DFT results

Formula & Case & Functional & Remark & Result \\
\hline
the reaction Ir(hfac)(CO)2* → Ir(CF3C(O)CC(CF3)O)(CO)2* + H* on Ir(211) precovered with 5.5 H per nm² & 1.82 nm² cell, hfac: hexafluoroacetylacetonate & harmonic transition-state theory on rev-vdW-DF2 & this method missed its lab check on clean surfaces' barriers; may be too fast, as any rise to the separated fragments isn't counted & log10 of the forward rate constant in s⁻¹ at 200 °C 0.5; log10 of the forward rate constant in s⁻¹ at 300 °C 2.7; log10 of the forward rate constant in s⁻¹ at 400 °C 4.3; log10(reaction probability per collision from the gas) at 300 °C, site blocking by the layer ignored 0.0 \\
O$_{2}$* → 2 O* on acac-precovered Rh(211) (1.7 acac/nm²) & 1.78 nm² cell, acac: acetylacetonate & harmonic transition-state theory on RPBE//rev-vdW-DF2 & an adsorbed state may be short-lived & log10 of the forward rate constant in s⁻¹ at 200 °C 11.4; log10 of the forward rate constant in s⁻¹ at 300 °C 11.7; log10 of the forward rate constant in s⁻¹ at 400 °C 11.9 \\
CH3CNC(CH2)CH2(ads) → CH3CNC(CH)CH2(ads) + H(ads) on Al/Cu-terminated θ-CuAl2(101) & - & harmonic transition-state theory on rev-vdW-DF2 & this method missed its lab check on barriers; the surface itself rearranges & log10 of the forward rate constant in s⁻¹ at 200 °C -1.5; log10 of the forward rate constant in s⁻¹ at 300 °C 1.0; log10 of the forward rate constant in s⁻¹ at 400 °C 2.8; log10 of the site-normalized backward rate constant in s⁻¹ at unit coverages, 300 °C 5.8 \\
the reaction ZrI3* → ZrI2* + I* on Al-terminated D023-ZrAl3(110) & - & harmonic transition-state theory on RPBE//rev-vdW-DF2 & - & log10 of the forward rate constant in s⁻¹ at 200 °C 9.7; log10 of the forward rate constant in s⁻¹ at 300 °C 10.1; log10 of the forward rate constant in s⁻¹ at 400 °C 10.4; log10 of the site-normalized backward rate constant in s⁻¹ at unit coverages, 300 °C 6.3 \\
CCCC(C)O* → CCCCC* + O* on η2-CuAl(001) (Al/Cu-terminated, axis convention b < c < a) & - & harmonic transition-state theory on r2SCAN+rVV10//rev-vdW-DF2 & the same calculation in rev-vdW-DF2 missed its lab check on barriers; the surface itself rearranges & log10 of the forward rate constant in s⁻¹ at 200 °C 1.2; log10 of the forward rate constant in s⁻¹ at 300 °C 3.4; log10 of the forward rate constant in s⁻¹ at 400 °C 4.9; log10 of the site-normalized backward rate constant in s⁻¹ at unit coverages, 300 °C -2.0 \\
reaction HfCp2Cl* → HfCpCl* + (Cp)* on Hf/N-terminated HfN(100) & - & harmonic transition-state theory on rev-vdW-DF2 & this method missed its lab check on barriers & log10 of the forward rate constant in s⁻¹ at 200 °C 11.3; log10 of the forward rate constant in s⁻¹ at 300 °C 11.6; log10 of the forward rate constant in s⁻¹ at 400 °C 11.8; log10 of the site-normalized backward rate constant in s⁻¹ at unit coverages, 300 °C 7.6 \\
reaction MoH2Cp2* → MoH2(cyclo[CCHCHCHCH])(Cp)* + H* on Si-terminated tetragonal MoSi2(112) precovered with 3.6 N(CH3)2 per nm² & slab cell with a surface area of 1.65 nm² & harmonic transition-state theory on r2SCAN+rVV10//rev-vdW-DF2 & the same calculation in rev-vdW-DF2 missed its lab check on clean surfaces' barriers; may be too fast, as any rise to the separated fragments isn't counted & log10 of the forward rate constant in s⁻¹ at 200 °C -2.0; log10 of the forward rate constant in s⁻¹ at 300 °C 0.4; log10 of the forward rate constant in s⁻¹ at 400 °C 2.1; log10(reaction probability per collision from the gas) at 300 °C, site blocking by the layer ignored -11.8 \\
the reaction Mo(C6H6)2* → Mo(cyclo[CCHCHCHCHCH])(C6H6)* + H* on Mo(321) precovered with 10.8 O per nm² & 1.67 nm² cell & harmonic transition-state theory on optB88-vdW//rev-vdW-DF2 & the same calculation in rev-vdW-DF2 missed its lab check on clean surfaces' barriers; includes a transfer of charge that depends on the cell, and is probably overstated; an adsorbed state may be short-lived; it may split as it lands; may be too fast, as any rise to the separated fragments isn't counted & log10 of the forward rate constant in s⁻¹ at 200 °C 5.0; log10 of the forward rate constant in s⁻¹ at 300 °C 6.3; log10 of the forward rate constant in s⁻¹ at 400 °C 7.2 \\
loss of a C atom from CNH$_{2}$* to the Al-terminated Ni$_{2}$Al$_{3}$(10-11) surface, leaving NH$_{2}$* + C* & - & harmonic transition-state theory on RPBE//rev-vdW-DF2 & - & log10 of the forward rate constant in s⁻¹ at 200 °C 7.3; log10 of the forward rate constant in s⁻¹ at 300 °C 8.4; log10 of the forward rate constant in s⁻¹ at 400 °C 9.2; log10 of the site-normalized backward rate constant in s⁻¹ at unit coverages, 300 °C -5.7 \\
*CH$_{3}$CH(CH$_{3}$)OH → *CH$_{3}$CH(CH$_{2}$)OH + *H on Ru(0001) predosed with oxygen to 9.8 atoms nm⁻² & slab cell with a surface area of 1.02 nm² & harmonic transition-state theory on rev-vdW-DF2 & this method missed its lab check on clean surfaces' barriers; the barrier may be too high, as the path starts above the reactants' lowest state; may be too fast, as any rise to the separated fragments isn't counted & log10 of the forward rate constant in s⁻¹ at 200 °C 2.4; log10 of the forward rate constant in s⁻¹ at 300 °C 4.0; log10 of the forward rate constant in s⁻¹ at 400 °C 5.1 \\
reaction H$_{2}$* → 2 H* on Si-terminated NiSi$_{2}$(111) precovered with 13.0 Ni per nm² & slab cell with a surface area of 1.15 nm² & harmonic transition-state theory on RPBE//rev-vdW-DF2 & - & log10 of the forward rate constant in s⁻¹ at 200 °C 7.9; log10 of the forward rate constant in s⁻¹ at 300 °C 8.7; log10 of the forward rate constant in s⁻¹ at 400 °C 9.3; log10 of the site-normalized backward rate constant in s⁻¹ at unit coverages, 300 °C 12.1; log10 of the reactive sticking coefficient at 300 °C -3.1 \\
TaI$_{5}$(ads) → TaI$_{4}$(ads) + I(ads) on Al-terminated Al$_{3}$Ta(110), CH$_{3}$CH(CH$_{2}$)CH$_{3}$-precovered at 3.6 nm⁻² & slab cell with a surface area of 1.4 nm² & harmonic transition-state theory on RPBE//rev-vdW-DF2 & the layer rearranges into a higher form than its reference, and a lower one may exist; may be too fast, as any rise to the separated fragments isn't counted; the reactant is unbound in this method, so this means little & log10 of the forward rate constant in s⁻¹ at 200 °C 11.3; log10 of the forward rate constant in s⁻¹ at 300 °C 11.6; log10 of the forward rate constant in s⁻¹ at 400 °C 11.7 \\
cleavage of the AlH$_{2}$–dmap bond of adsorbed AlH$_{2}$(dmap) on the Al-terminated (100) surface of NiAl & dmap: 1-dimethylamino-2-propoxide & harmonic transition-state theory on r2SCAN+rVV10//rev-vdW-DF2 & the same calculation in rev-vdW-DF2 missed its lab check on barriers; only an estimate, as no saddle converged & log10 of the forward rate constant in s⁻¹ at 200 °C -6.3; log10 of the forward rate constant in s⁻¹ at 300 °C -2.8; log10 of the forward rate constant in s⁻¹ at 400 °C -0.3; log10 of the site-normalized backward rate constant in s⁻¹ at unit coverages, 300 °C 0.6; log10 of the reactive sticking coefficient at 300 °C 0.0 \\
the reaction cyclo[C(CH2CH3)(SiCl2)CHCHCHCH]* → cyclo[C(CH2CH3)(SiCl)CHCHCHCH]* + Cl* on Ni/Si-terminated NiSi(010) (axes b < a < c) & - & harmonic transition-state theory on optB88-vdW//rev-vdW-DF2 & the same calculation in rev-vdW-DF2 missed its lab check on barriers; the saddle has no imaginary mode on a rigid slab & log10 of the forward rate constant in s⁻¹ at 200 °C 9.0; log10 of the forward rate constant in s⁻¹ at 300 °C 9.6; log10 of the forward rate constant in s⁻¹ at 400 °C 10.1; log10 of the site-normalized backward rate constant in s⁻¹ at unit coverages, 300 °C 8.2 \\
reaction Ti(CH3CH(CH3)O)3* → TiO(CH3CH(CH3)O)2* + CH3CHCH3* on N/Ti-terminated TiN(100) & - & harmonic transition-state theory on optB88-vdW//rev-vdW-DF2 & the same calculation in rev-vdW-DF2 missed its lab check on barriers & log10 of the forward rate constant in s⁻¹ at 200 °C 5.2; log10 of the forward rate constant in s⁻¹ at 300 °C 6.6; log10 of the forward rate constant in s⁻¹ at 400 °C 7.6; log10 of the site-normalized backward rate constant in s⁻¹ at unit coverages, 300 °C 0.3 \\
decomposition of CoCl$_{2}$* to CoCl* + Cl* on the Al/Co termination of CoAl(110) in the presence of preadsorbed aluminum (14.3 atoms/nm²) & slab cell with a surface area of 0.91 nm² & harmonic transition-state theory on RPBE//rev-vdW-DF2 & an adsorbed state may be short-lived; it may split as it lands & log10 of the forward rate constant in s⁻¹ at 200 °C 10.3; log10 of the forward rate constant in s⁻¹ at 300 °C 10.7; log10 of the forward rate constant in s⁻¹ at 400 °C 11.0 \\
reaction Ti(cyclo[CCHCHCHCH])* → Ti* + cyclo[CCHCHCHCH]* on Al-terminated γ-TiAl(110) precovered with 15.3 Al per nm² & slab cell with a surface area of 1.37 nm² & harmonic transition-state theory on optB88-vdW//rev-vdW-DF2 & the same calculation in rev-vdW-DF2 missed its lab check on clean surfaces' barriers; the surface itself rearranges; the layer rearranges into a higher form than its reference, and a lower one may exist; the barrier may be far too high, as the path may not begin at the reactant's lowest pose; only an estimate, as no saddle converged & log10 of the forward rate constant in s⁻¹ at 200 °C -12.1; log10 of the forward rate constant in s⁻¹ at 300 °C -7.6; log10 of the forward rate constant in s⁻¹ at 400 °C -4.5 \\
the reaction HCN* → CN* + H* on Si-terminated Mo3Si(110) precovered with 17.7 Si per nm² & 1.35 nm² cell & harmonic transition-state theory on r2SCAN+rVV10//rev-vdW-DF2 & the same calculation in rev-vdW-DF2 missed its lab check on clean surfaces' barriers; the surface itself rearranges; the search may have missed a lower arrangement of the layer; the saddle is mainly another motion than the bond's breaking & log10 of the forward rate constant in s⁻¹ at 200 °C -0.1; log10 of the forward rate constant in s⁻¹ at 300 °C 2.6; log10 of the forward rate constant in s⁻¹ at 400 °C 4.4; log10 of the reactive sticking coefficient at 300 °C -1.8 \\
reaction AlH(Me-amd)* → Al(Me-amd)* + H* on Al/Ru-terminated RuAl(110) & Me-amd: N,N'-dimethylacetamidinate & harmonic transition-state theory on optB88-vdW//rev-vdW-DF2 & the same calculation in rev-vdW-DF2 missed its lab check on barriers & log10 of the forward rate constant in s⁻¹ at 200 °C 11.2; log10 of the forward rate constant in s⁻¹ at 300 °C 11.6; log10 of the forward rate constant in s⁻¹ at 400 °C 11.9 \\
CH$_{3}$I(a) → CH$_{3}$(a) + I(a) on the Si-terminated (110) face of Mo$_{5}$Si$_{3}$ & - & harmonic transition-state theory on rev-vdW-DF2 & this method missed its lab check on barriers & log10 of the forward rate constant in s⁻¹ at 200 °C 5.8; log10 of the forward rate constant in s⁻¹ at 300 °C 7.1; log10 of the forward rate constant in s⁻¹ at 400 °C 8.0; log10 of the site-normalized backward rate constant in s⁻¹ at unit coverages, 300 °C -6.4; log10 of the reactive sticking coefficient at 300 °C -0.9 \\
the reaction Rh(CH2CHCH2)(CO)2* → Rh(CH2CHCH2)(CO)* + CO* on Al/Rh-terminated RhAl(110) precovered with 7.9 H per nm² & 1.01 nm² cell & harmonic transition-state theory on rev-vdW-DF2 & this method missed its lab check on clean surfaces' barriers; may be too fast, as any rise to the separated fragments isn't counted & log10 of the forward rate constant in s⁻¹ at 200 °C 8.3; log10 of the forward rate constant in s⁻¹ at 300 °C 9.2; log10 of the forward rate constant in s⁻¹ at 400 °C 9.7; log10(reaction probability per collision from the gas) at 300 °C, site blocking by the layer ignored 0.0 \\
the reaction Al(CH3CH(CH2)CH3)2(EtCp)* → Al(CH3CH(CH2)CH3)(EtCp)* + CH3CH(CH2)CH3* on Al/Ir-terminated IrAl(110) & - & harmonic transition-state theory on r2SCAN+rVV10//rev-vdW-DF2 & the same calculation in rev-vdW-DF2 missed its lab check on barriers; an adsorbate's ring lies on the surface, and has nearly left its metal; only an estimate, as no saddle converged & log10 of the forward rate constant in s⁻¹ at 200 °C 7.5; log10 of the forward rate constant in s⁻¹ at 300 °C 8.5; log10 of the forward rate constant in s⁻¹ at 400 °C 9.3; log10 of the site-normalized backward rate constant in s⁻¹ at unit coverages, 300 °C 4.3 \\
reaction SiH3CH3* → CH3* + SiH3* on Si-terminated PtSi(011) (axes b < a < c) precovered with 17.7 Pt per nm² & slab cell with a surface area of 1.58 nm² & harmonic transition-state theory on optB88-vdW//rev-vdW-DF2 & the same calculation in rev-vdW-DF2 missed its lab check on clean surfaces' barriers; an adsorbed state may be short-lived; it may split as it lands; only an estimate, as no saddle converged & log10 of the forward rate constant in s⁻¹ at 200 °C 3.5; log10 of the forward rate constant in s⁻¹ at 300 °C 4.8; log10 of the forward rate constant in s⁻¹ at 400 °C 5.7 \\
the reaction Si2H6* → SiH3SiH2* + H* on Si-terminated IrSi(011) (axes b < a < c) precovered with 7.6 Si per nm² & 1.57 nm² cell & harmonic transition-state theory on optB88-vdW//rev-vdW-DF2 & the same calculation in rev-vdW-DF2 missed its lab check on clean surfaces' barriers & log10 of the forward rate constant in s⁻¹ at 200 °C 9.9; log10 of the forward rate constant in s⁻¹ at 300 °C 10.2; log10 of the forward rate constant in s⁻¹ at 400 °C 10.4; log10 of the site-normalized backward rate constant in s⁻¹ at unit coverages, 300 °C 2.2; log10 of the reactive sticking coefficient at 300 °C -1.0 \\
the reaction CH3CH2OH* → CH3CH2O* + H* on Pt(111) & - & harmonic transition-state theory on RPBE//rev-vdW-DF2 & the reactant is unbound in this method, so this means little & log10 of the forward rate constant in s⁻¹ at 200 °C 4.6; log10 of the forward rate constant in s⁻¹ at 300 °C 6.0; log10 of the forward rate constant in s⁻¹ at 400 °C 6.9 \\
the reaction Si3H8* → SiH3SiH2SiH2* + H* on Si-terminated CoSi2(111) precovered with 4.0 (Cp) per nm² & 1.49 nm² cell & harmonic transition-state theory on optB88-vdW//rev-vdW-DF2 & the same calculation in rev-vdW-DF2 missed its lab check on clean surfaces' barriers; the layer has a lower arrangement that the search missed & log10 of the forward rate constant in s⁻¹ at 200 °C -1.5; log10 of the forward rate constant in s⁻¹ at 300 °C 0.8; log10 of the forward rate constant in s⁻¹ at 400 °C 2.5; log10(reaction probability per collision from the gas) at 300 °C, site blocking by the layer ignored -9.7 \\
reaction TiCpCl3* + SiCl3* → TiCpCl2* + SiCl4* on Si/Ti-terminated Ti5Si3(0001) & - & harmonic transition-state theory on optB88-vdW//rev-vdW-DF2 & the same calculation in rev-vdW-DF2 missed its lab check on barriers; the program warned about an electronic state; close to its periodic image, so may depend on the cell's size; only an estimate, as no saddle converged & log10 of the forward rate constant in s⁻¹ at 200 °C, per site at unit coverages -5.1; log10 of the forward rate constant in s⁻¹ at 300 °C, per site at unit coverages -1.7; log10 of the forward rate constant in s⁻¹ at 400 °C, per site at unit coverages 0.6 \\